When inward hopping of N at the Al termination of Al3Ta(110) (most weakly bound atom of a 4.3 atoms/nm² N adlayer (3 per cell), the rest remaining adsorbed, from its most stable subsurface site within 2.15 Å of the surface to its most stable site at a depth of 2.15–5 Å) is calculated with RPBE on rescaled rev-vdW-DF2 geometries (remark: not checked against measurements), the overall barrier (without zero-point energy) is 1.53 eV.
When C out-diffusion at the Mo(100) surface (1.3 C/nm², most stable site at 2.15–4.3 Å depth → most stable site at depth ≤ 2.15 Å) is calculated with r2SCAN+rVV10 on rescaled rev-vdW-DF2 geometries (remark: the same calculation in rev-vdW-DF2 missed its lab check), the overall barrier (without zero-point energy) is 1.55 eV.
We ran rev-vdW-DF2//r2SCAN+rVV10 on the etch step *Hf + *OH + HF(g) → *Hf-F + H2O(g) (HF turning OH into H2O; once the site has reacted with 1 HF) on bare amorphous HfO2 (1.19 nm² cell) (remark: not checked against measurements; a higher saddle may lie on the way; one patch of a glass that a learned potential made) and found that its overall barrier (largest rise from any state to a later one, desorption included) is 0.43 eV.
When the etch step (*O)3Si(OCH3) + HF(g) + HF(g) → (*O)2SiF(OCH3) + *OH + HF(g) (HF breaking the Si-O back bond, with a second HF as the proton's relay) on α-cristobalite SiO2(101) with 4.9 OCH3 per nm² (1.63 nm² cell) is calculated with HSE06-D3(BJ)//r2SCAN+rVV10 (remark: r2SCAN+rVV10 missed its lab check on barriers; a better way to the gas may need less), the overall barrier (largest rise from any state to a later one, desorption included) is 1.42 eV.
When the ligand transfer F* + AlCl3 → Cl* + AlFCl2, which hands Cl to a top Al atom (originally bonded to 4 F and 2 O) on amorphous AlOF (A = 1.39 nm² per surface cell) is calculated with HSE06-D3(BJ)//r2SCAN+rVV10 (remark: r2SCAN+rVV10 missed its lab check on barriers; a higher saddle may lie on the way; a more strongly bound state lies off this path; one site of one small amorphous model; the saddle covers only part of the step; the saddle may be that of another motion; the starting site has a lower form), the overall barrier (largest rise from any state to a later one, desorption included) is 1.84 eV.
We ran RPBE//r2SCAN+rVV10 on the ligand transfer F* + BBr3 → Br* + BFBr2, which hands Br to a top Ga atom (originally bonded to 5 F) on GaF3(01-12) at its fivefold site (A = 2.01 nm² per surface cell) (remark: r2SCAN+rVV10 missed its lab check on barriers; a lower path may exist; a more strongly bound state lies off this path; the saddle may be that of another motion) and found that its overall barrier (largest rise from any state to a later one, desorption included) is 0.14 eV.
When inward hopping of N at the Al termination of NiAl(100) (N overlayer of areal density 4.5 nm⁻² (3 atoms per cell), most weakly held atom penetrating from its optimal site on the surface to its optimal site no more than 2.15 Å beneath it, remainder left adsorbed) is calculated with rev-vdW-DF2 (remark: not checked against measurements), the overall barrier (without zero-point energy) is 1.71 eV, the zero-point correction to the barrier is -0.01 eV and the rate prefactor (300 °C) is 5.6e+12 s⁻¹.
When the reaction O-H* + Ti(OiPr)4 → O-Ti(OiPr)3* + iPrOH (first ligand exchange) on hydroxylated anatase TiO2(001), with 4.7 terminal OH per nm² (1.28 nm² cell) is calculated with rev-vdW-DF2//r2SCAN+rVV10 (remark: r2SCAN+rVV10 missed its lab check on barriers; a barrierless path may exist; a lower path may exist; the path ends above the lowest product, and the step's own rise may be far lower), the overall barrier (largest rise from any state to a later one, desorption included) is 0.91 eV.
When the ligand transfer F* + TiCl4 → Cl* + TiFCl3, which hands Cl to a top In atom (originally bonded to 6 F; already with 2 Cl in place of as many F) on (01-12) InF3 surface (A = 1.17 nm² per surface cell) is calculated with RPBE//r2SCAN+rVV10 (remark: r2SCAN+rVV10 missed its lab check on barriers; a higher saddle may lie on the way; a lower path may exist; no saddle was found; the ligand ends on another atom), the overall barrier (largest rise from any state to a later one, desorption included) is 0.09 eV.
We ran RPBE//r2SCAN+rVV10 on the ligand transfer F* + CH3COOH → CH3COO* + HF, which hands CH3COO to a top Hf atom (originally bonded to 6 F) on (100) HfF4 surface (A = 1.52 nm² per surface cell) (remark: r2SCAN+rVV10 missed its lab check on barriers; the product has a lower form) and found that its overall barrier (largest rise from any state to a later one, desorption included) is 1.23 eV.
We ran rev-vdW-DF2 on oxygen out-diffusion at the Si-terminated C49-TiSi2(021) surface (axes a < c < b, 1.2 O atoms/nm², from its most stable site 2.37 to 4.73 Å deep to that up to 2.37 Å deep) (remark: not checked against measurements; the real surface would probably be partly covered by its own adatoms) and found that its overall barrier (without zero-point energy) is 0.43 eV, its zero-point correction to the barrier is -0.02 eV and its rate prefactor (300 °C) is 7.2e+12 s⁻¹.
When inward diffusion of F at the Ni/Si-terminated NiSi(010) surface (axes b < a < c, the most weakly bound atom of an adsorbed layer of 5.2 F atoms/nm² (3 per cell), with the others left on the surface, from its most stable site up to 2.15 Å deep to that 2.15 to 4.3 Å deep) is calculated with r2SCAN+rVV10 on rescaled rev-vdW-DF2 geometries (remark: not checked against measurements; a host atom moved far off its site; metastable, as a structure with a displaced host atom lies lower; a whole plane shifted sideways, so it may depend on the slab's size), the overall barrier (without zero-point energy) is 1.29 eV.